## wurtzite GaN [P63mc], B on Ga's site next to Ca on Ga's site, charge -1, atom: Ca with 5 N at 2.22 to 2.89 Å, part of the defect
HSE06 ΔSCF on r2SCAN geometries results
remark: such values missed their lab check, which had only other elements
Ca 2p core-level binding energy shift relative to substitutional Ca on the Ga site in charge state -1: 0.39 eV

## monoclinic ZrO₂ [P2₁/c], Ca_Zr–Ge_Zr, charge -2, atom: Ca with 7 O at 2.22 to 2.48 Å, part of the defect
PBEsol ΔSCF on r2SCAN geometries results
remark: such values missed their lab check, which had only other elements
Ca 2p core-level binding energy shift relative to substitutional Ca on the Zr site in charge state -2: 0.31 eV